Formula	Symmetry	Case	Theory	Remark	Result	experimental value
Ge2STe	R3m	+1.5% biaxial strain in the (0001) plane	PBEsol	-	lattice parameter a 4.029 Å; lattice parameter c 19.39 Å; mass per unit volume 5.570 g/cc; mean nearest-neighbour distance 2.730 Å; shortest Te–X distance (X in the first shell) 2.832 Å; longest Te–X distance (X = first-shell neighbor) 3.049 Å	-
Al6Co	R-3m, No. 166	spins ferromagnetic	PBEsol	-	total magnetic moment per atom 0.07 μB per atom	-
Cd6S5Te	R3	+0.5% uniaxial strain along [1-100]	PET-OMat-S+D3(BJ) (machine-learned potential)	-	atomic volume 26.6 Å³ per atom	-
Sn2Tl4FeSc2	I4/mmm, No. 139	-	PBEsol	-	mass per unit volume 9.610 g/cc; mean nearest-neighbour distance 2.779 Å; lattice parameter a 4.457 Å; lattice parameter c 20.89 Å; average Tl-site bond length (3 nearest neighbors) 2.820 Å	-
PdCa4O6	R-3c, No. 167	-	WC	doubtful: it includes the strain energy of another functional's geometry	formation energy per atom -2.38 eV per atom	-
FeMnGe	Pmmn, No. 59	at 4 GPa	r2SCAN	-	lattice parameter a 3.085 Å; length of lattice vector b 3.854 Å; lattice parameter c 6.543 Å; mass per unit volume 7.829 g/cc; mean nearest-neighbour distance 2.430 Å; shortest Mn–X distance (X in the first shell) 2.449 Å	-
Ni3Ir2	I4/mmm, No. 139	-	PBEsol	doubtful	mean nearest-neighbour distance 2.519 Å; lattice parameter c 17.28 Å	-
C14H12Ag2F6N4O4	P-1	-	HSE06+D3(BJ)	-	theoretical lowest direct band-gap energy E_dir 4.392 eV; hole effective mass (harmonic mean over directions) 2.691 m₀	-
C26H18Se2	P-1, No. 2	-	rVV10	doubtful: the cell isn't fully relaxed	hole effective mass (harmonic mean over directions) 3.861 m₀	-
beta-WO3	Pbcn, No. 60	+3.6% uniaxial strain along [001]	HSE06	-	theoretical bandgap 2.79 eV	unstrained WO3 (monoclinic): band gap 2.6 eV (approximate value)
CaLaPd2As2	P-3m1	-2.25% biaxial strain in the (0001) plane	r2SCAN	-	theoretical bandgap 0.00 eV	-
ReV2S3Se3	Cm, No. 8	-	r2SCAN+D3(BJ)	-	formation energy per atom -0.87 eV per atom	-
Ir2Fe	P-3m1, No. 164	spins 120° spiral	PBEsol	-	total magnetic moment per atom 0.00 μB per atom	-
β-tridymite SiO2	-	+1.2% shear strain between [1-100] and [0001]	PBEsol	-	CBM effective mass 0.58 m₀	SiO2 (amorphous): electron mass 0.5 m_e (film, tunnelling effective mass, thermally grown thin oxide, Fowler-Nordheim tunnelling)
C6H6BrN	P2_1/m, No. 11	-	PET-OMat-S+D3(BJ) (machine-learned potential)	-	formation energy per atom -0.08 eV per atom	-
OsRb3S4	I4/mmm, No. 139	-	SCAN+rVV10	doubtful: it includes the strain energy of another functional's geometry	formation energy per atom -0.70 eV per atom	-